Calculated properties

compound, symmetry, case, functional, remark, isotropic ⁹⁵Mo hyperfine coupling a [MHz], anisotropic ⁹⁵Mo hyperfine constant b (A∥ = a + 2b) [MHz]
β-Ga₂O₃, "C2/m, No. 12", "Ga-site Mo, charge +1, spin 1, on the Ga site with 6 O at a mean 2.00 Å, about C1 symmetry, nucleus: Mo with 6 O at 1.94 to 2.11 Å, part of the defect and with the most spin", r2SCAN on HSE06 geometries, "transition-metal guests' couplings missed their lab check; the orbital term is left out, and may be large", 78.7, -15.1